Simulation summary

| crystal | symmetry | case | measured | theory | remark | result |
|---|---|---|---|---|---|---|
| zinc-blende AlP | F-43m | - | band gap = 2.5 eV (sphalerite, 298 K) | HSE06@PBE | - | calculated energy band gap 2.31 eV |
| Mn2VSbTe5 | P3m1 | sheet, 1 layer | - | PBE+D3(BJ) | - | cleavage energy 0.66 J/m^2 |
| delta-Pd₂Al₃ | - | substitutional cadmium on the aluminum site (Cd_Al) (6-fold site), 1 in 18 | - | r²SCAN | - | density of electronic states g(E) within roughly 0.4 eV on either side of the Fermi level 0.246 states/eV per atom |
| TaWS₂Se₂ | P3m1, #156 | - | - | PBE+D3(BJ) | doubtful | density of electronic states g(E) within roughly 0.4 eV on either side of the Fermi level 0.355 states/eV per atom |
| ReCoP | Pnma, #62 | (010) surface plane, 7.5 Å film | - | PBEsol | - | density of electronic states g(E) within roughly 0.2 eV on either side of the Fermi level 0.898 states/eV per atom |
| ZrPI | - | sheet | - | PBE0@PBE | doubtful | VBM depth below vacuum 7.17 eV |
| Mg2Cd2HgTe3Se2 | C2 | - | - | r²SCAN | - | effective mass of electrons 0.14 m_e |
| Li₈TiO₆ | P6₃cm, #185 | neutral missing oxygen atom (v_O) (next to 6 Li and 1 Ti), 30-atom cell | - | HSE06 | doubtful | calculated maximum bandgap in the neighbourhood of the Fermi energy 2.768 eV |
| W₃MoSe₄TeS₃ | Pm, #6 | - | - | PET-OMat-S+D3(BJ) (machine-learned potential) | - | E_form -0.67 eV/atom |
| Cu₂WP₂Cl₂ | Fmm2, #42 | 2D sheet, 3 layers | - | r²SCAN+D3(BJ) | doubtful | workfunction 3.80 eV |
| Janus PtSSe | P3m1, #156 | - | - | MACE-MPA-0 (machine-learned potential) | doubtful: it includes the strain energy of another functional's geometry | E_form -0.31 eV/atom |
| Li₂PtGa | F4̄3m, #216 | (110) surface plane, 8.5 Å film | - | PBEsol | - | density of electronic states g(E) within roughly 0.2 eV on either side of the Fermi level 0.378 states/eV per atom |
| Cd2SSe | P3m1 | neutral S vacancy (site 1 of 2), 32-atom cell | - | revPBE | doubtful | calculated maximum bandgap in the neighbourhood of the Fermi energy 1.321 eV |
| HgZnSeTe | R3m, #160 | (112̄0) surface plane, 8.6 Å film | - | LDA | doubtful: it includes the strain energy of another functional's geometry | γ_surf 0.35 J/m^2 |
| HfTi₂N₃ | P3̄m1, #164 | neutral antisite hafnium on the titanium sublattice (Hf_Ti), 24-atom cell, from the pure elements | - | PET-OMat-S (machine-learned potential) | - | formation energy E_f 0.00 eV |
| HfTiN | Pmn2₁, #31 | (100) surface plane, 4.7 Å film | - | PBE | - | workfunction 3.51 eV |
| YAlInN₃ | P3m1, #156 | (112̄0) surface plane, 9.7 Å film | - | r²SCAN | - | electron affinity χ 3.02 eV |
| Hf3Zr2N5 | Immm | (010) surface, 6.8 Å film | - | PBEsol | - | γ_surf 1.67 J/m^2 |
| PtPdGe₂ | Pmn2₁, #31 | (100) surface plane, 5.5 Å film | - | MACE-MPA-0 (machine-learned potential) | - | γ_surf 1.07 J/m^2 |
| GaS | - | substitutional tin on the gallium site (Sn_Ga) in a sheet, 1 in 18 | - | LDA | doubtful | M_tot per cell 0.500 μB; maximum local spin moment 0.117 μB |
| CaMg₂ | P6₃/mmc, #194 | (101̄0) surface plane, 10.8 Å film | - | PBEsol | - | density of electronic states g(E) within roughly 0.2 eV on either side of the Fermi level 0.842 states/eV per atom |
| Mg₂ZnO₃ | Immm, #71 | (001) surface plane, 4.5 Å film | - | HSE06 | - | calculated minimum vertical band gap 1.737 eV |
| β-Sn3N4 | P63/m | O substituting for N (site 2 of 2), 1 in 16 | - | RPBE | doubtful: it includes the strain energy of another functional's geometry | substitution energy E_sub -2.40 eV |
| defect chalcopyrite CdAl2S4 | I-4 | neutral Al vacancy (site 1 of 2), 35-atom cell | - | LDA | - | M_tot per cell 1 μB; maximum local spin moment 0.113 μB |
| rock salt MgS | - | substitutional arsenic on the sulfur site (As_S), 6.25% As | - | PBEsol+D3 | - | calculated maximum bandgap in the neighbourhood of the Fermi energy 2.083 eV; calculated energy gap between occupied and unoccupied states 0.000 eV |
| Mg2PtO4 | Imma | Ag substituting for Mg (4-fold site), 1 in 8 | - | PBE | doubtful: the moment doesn't fit the electron count, so bands are partly filled on this k-mesh | M_tot per cell 0.871 μB; maximum local spin moment 0.227 μB |
| PdPtSe₂S₂ | P1̄, #2 | 2D sheet, 2 layers | - | LDA | - | electron affinity χ 4.56 eV |
| ZrVSi | P4/nmm | (001) surface, 14.5 Å film | - | PBE | - | mean distance to the closest neighbouring atom 2.599 angstrom; height difference between the highest and lowest nuclei in the film 12.12 angstrom; closest atom–atom distance 2.530 angstrom |
| Si₆CGe₅ | P3m1, #156 | neutral missing silicon atom (v_Si) (site 6 of 6), 36-atom cell | - | PBE | - | max. displacement of host atoms 0.316 angstrom |
| Cu3Au-type VIr₃ | - | neutral hydrogen interstitial (Hᵢ), 32-atom cell, V-rich | - | r²SCAN | - | formation energy E_f 0.67 eV |
| 1T-SnSe2 | P-3m1 | sheet, 1 layer | SnSe2 (P-3m1): electron affinity = 5.18 eV (n-type) | vdW-DF-cx | - | electron affinity χ 5.30 eV |
| rock salt ZrC | - | (001) surface plane, 7.1 Å film | - | WC | - | density of electronic states g(E) within roughly 0.2 eV on either side of the Fermi level 0.192 states/eV per atom |